Simulation summary

1. SiI on the Si-terminated C49-TiSi2(021) surface (a < c < b): rev-vdW-DF2 shortest bond from adsorbate Si to surface Si 2.52 Å, d(Si_ads–Ti_surf), shortest 2.68 Å, Si–I bond distance in the adsorbate 2.49 Å
2. SiF3/MoSi2(112) adsorption system (tetragonal phase, Si-terminated, 7.3 Si/nm² preadsorbed), surface cell area 1.24 nm²: rev-vdW-DF2 (remark: the surface itself rearranges; the layer rearranges into a lower form than its reference; the search may have missed a lower arrangement of the layer) shortest bond from adsorbate Si to surface Si 2.33 Å, F–Si bond distance in the adsorbate 1.60 Å